Q: What does ωB97X-D3(BJ) give for the gas-phase reaction TaBr4F + HF → TaBr3F2 + HBr?
A: The d(Ta–F) of the new bond in the first product is 1.87 Å, the Ta-F Mayer BO (bond formed, product 1) is 1.07, the Hirshfeld charge q(Ta) in the first product is 0.65 e, the newly formed H–Br bond distance in product 2 is 1.42 Å and the H–Br Mayer bond order in the second product (new bond) is 0.99.